r2SCAN+U predicts that AsLiMnO₅ in P1̄, #2 has an effective electron mass at 27° to the [11̄1] direction of 2.3 m_e, a m_e* at 14° from the (010) plane normal of 3.7 m_e and an effective electron mass at 14° to the [101̄] direction of 24 m_e.

r2SCAN+rVV10 shifted to the HSE06 gap gives C₆H₁₆CdN₂O₁₁ in C2/c, #15 a static refractive index n(0) of 1.60, an optical dielectric constant of 2.56, a refractive index n (λ = 589 nm) of 1.62, a long-wavelength Δn of 0.050, a Δn(589 nm) of 0.049 and an Abbe number of 51.

r2SCAN gives Ba3Pt3In in C2/m an In 5p PDOS per atom integrated over occupied states of 2.2 and a normalized first moment of the occupied In 5p projected density of states about E_F of -3.07 eV.

r2SCAN predicts that Au₂Pt in P3̄m1, #164 has a closest Au–Au contact distance of 2.85 Å and a closest Pt–Pt contact distance of 2.85 Å.

r2SCAN predicts that AuCoSe₂ in P2₁/m, #11 has an average Bader volume per Co atom of 10.2 Å³, an average Bader volume per Au atom of 26.6 Å³ and an average Bader volume per Se atom of 21.1 Å³.

r2SCAN gives Al₆Ga₁₂Mo in R3̄, #148 an imaginary dielectric function ε_2 (interband only) at 0.5 eV of 143, an imaginary dielectric function ε_2 (interband only) at 0.75 eV of 90, an imaginary dielectric function ε_2 (interband only) at 1 eV of 66, an imaginary dielectric function ε_2 (interband only) at 1.25 eV of 51, an imaginary dielectric function ε_2 (interband only) at 1.5 eV of 52 and an imaginary dielectric function ε_2 (interband only) at 2 eV of 35.

r2SCAN predicts that Se₃Zr₂ in C2/c, #15 has a bare conduction-electron plasma energy E_p of 3.99 eV, a minimum unscreened ħω_p over polarizations of 2.42 eV, a lowest plasmon energy ħω_pl of 19.20 eV, a solar absorptance of an opaque sample of 53 %, a T_vis of a 10 nm film of 64 % and a hyperbolic bandwidth of 0.33 eV.

HSE06 predicts that MoNb₃O₁₂Sr₄ in Im3̄m, #229 has a calculated band gap in one spin channel of 2.09 eV.

r2SCAN predicts that BaPd4Ag8 in I4/mmm has a shear modulus G of 29.7 GPa, a Young's modulus E of 80.9 GPa, a Poisson coefficient of 0.36, a ρ_calc of 9.73 g/cm3, a bulk modulus (K) of 95.7 GPa and a universal elastic anisotropy index of 1.2.

r2SCAN predicts that H₈IrKSr₂ in P3̄m1, #164 has a band gap E_g neglecting spin-orbit coupling (r2SCAN) of 2.30 eV.

r2SCAN+U shifted to the HSE06 gap gives TiV7O12 in P1 a refractive index at 24° from [001] at a wavelength of 589 nm of 2.40, a n(589 nm) nearly ⊥ bc of 2.69 and an index of refraction at 31° to the b-axis for a wavelength of 589 nm of 2.71.

r2SCAN+rVV10 shifted to the HSE06 gap gives AgAuC₄F₁₂O₁₂S₄ in C2/c, #15 a calculated onset energy in excess of the band gap E_g of 0.04 eV, a direct absorption edge (α = 10 μm⁻¹) of 3.91 eV, a direct absorption coefficient at 589 nm of 4.0 per μm and an ideal solar cell efficiency η (thickness L = 0.5 μm, direct absorption) of 10.8 %.